Calculated properties

Task: estimate the PBE result for AuHgPb8 (space group C222, no. 21).
Answer: longest distance from Hg to its first shell of neighbours 3.206 Å

Task: estimate the r2SCAN result for HgZn3Se2Te2 (space group Pmm2, no. 25) (+0.5% (001) biaxial strain).
Answer: longest distance from Hg to its first shell of neighbours 2.799 Å and strain normal to the (001) plane -0.612 %

Task: estimate the PBEsol result for PbHg2ZnTe4 (space group Pmm2, no. 25).
Answer: longest distance from Hg to its first shell of neighbours 2.934 Å

Task: estimate the PBEsol result for Cd4HgSe2Te3 (space group Imm2, no. 44) (-0.5% (100) biaxial strain).
Answer: longest distance from Hg to its first shell of neighbours 2.802 Å and strain normal to the (100) plane 0.485 %

Task: estimate the LDA result for Cd5Hg3Te8 (space group Pm, no. 6) (+1.5% (010) biaxial strain).
Answer: longest distance from Hg to its first shell of neighbours 2.814 Å and strain normal to the (010) plane -1.532 %

Task: estimate the r2SCAN result for HgZn5Se6 (space group Pm, no. 6) (+1% (001) biaxial strain).
Answer: longest distance from Hg to its first shell of neighbours 2.648 Å and strain normal to the (001) plane -0.677 %

Q: What does PBEsol give for Cd3HgS2Se2 (space group Pmm2, no. 25)?
A: The longest distance from Hg to its first shell of neighbours is 2.648 Å.

Task: estimate the PBEsol result for Hg4Cr2As3I3 (space group Pm) (+0.75% biaxial strain in the (100) plane).
Answer: longest distance from Hg to its first shell of neighbours 3.322 Å and strain normal to the (100) plane -0.895 %